Calculated properties

r2SCAN+rVV10 predicts that GaN (wurtzite), B content 4.17% of cation sites (unstressed, disorder represented by a single Ga46B2N48 quasirandom cell) has an average effective coordination number of Ga of 4.0, a mean bond length at Ga sites of 1.941 Å, an average effective coordination number of B of 4.0, a mean bond length at B sites of 1.656 Å, an average effective coordination number of N of 3.8 and a mean bond length at N sites of 1.916 Å.

r2SCAN+rVV10 gives polar orthorhombic (Pca21) Hf0.5Zr0.5O2 with Ga on 6.25% of the cation sites and Ta on 6.25% of the cation sites (stress-free, one quasi-random Hf14Zr14Ga2Ta2O64 cell) an average effective coordination number of Ga of 5.6, a mean bond length at Ga sites of 2.017 Å, an average effective coordination number of Hf of 6.7, a mean bond length at Hf sites of 2.125 Å, an average effective coordination number of Zr of 6.7 and a mean bond length at Zr sites of 2.140 Å.

r2SCAN+rVV10 predicts that wurtzite GaN with Gd on 16.7% of the cation sites ((0001) film at -3% biaxial strain, one quasi-random Ga40Gd8N48 cell) has an average effective coordination number of Ga of 4.0, a mean bond length at Ga sites of 1.936 Å, an average effective coordination number of Gd of 4.0, a mean bond length at Gd sites of 2.219 Å, an average effective coordination number of N of 3.7 and a mean bond length at N sites of 1.953 Å.

r2SCAN+rVV10 gives the tetragonal (P42/nmc) phase of ZrO2 with cation-site Ga on 12.5% of cation sites and anion-site F on 6.25% of anion sites (unstressed, disorder represented by a single Zr28Ga4O60F4 quasirandom cell) an average effective coordination number of Ga of 4.3, a mean bond length at Ga sites of 1.905 Å, an average effective coordination number of Zr of 6.4, a mean bond length at Zr sites of 2.136 Å, an average effective coordination number of O of 3.1 and a mean bond length at O sites of 2.100 Å.